Simulation summary

## amorphous HfO$_{2}$ with 6.7 OH/nm², reaction HfCl4 → HfCl3* + Cl* at a full inhibitor layer of FC6H4NH2 (bound by FC6H4NH2 + OH* → C6H5NF* + H2O; 3.3 per nm²), 1.19 nm² of surface per supercell
HSE06-D3(BJ)//r2SCAN+rVV10 results
remark: not checked against measurements; one patch of a glass that a learned potential made; the top may be a constrained point on the way into the layer; the top of the way in, as none of the reaction's own was located
apparent activation energy relative to the separated reactants: 0.07 eV
shift of the transition-state energy by the inhibitor, inhibited less uninhibited surface, each at its best site: 2.43 eV